First-principles data

| Crystal | Space group | Case | Theory | Remark | Electric quadrupole interaction constant eQV_zz/h of O-17 [MHz] | net unpaired spin inside the atomic Voronoi polyhedron [electrons] |
|---|---|---|---|---|---|---|
| monoclinic HfO2 | P21/c | Mg on Hf's site next to W on Hf's site, charge +1, spin 1/2, about C1 symmetry, nucleus: O with 3 Hf at 2.03 to 2.14 Å, 2.79 Å from the atom with the most spin | r2SCAN on HSE06 geometries | this charge is never the stable one | -1.25 | 0.051 |
| alpha-Al2O3 | R-3c | C on Al's site next to Zr on Al's site, charge -1, spin 1/2, about C1 symmetry, nucleus: O with 3 Al at 1.76 to 1.84 Å, 2.49 Å from the atom with the most spin | r2SCAN on HSE06 geometries | this charge is never the stable one | 2.44 | 0.046 |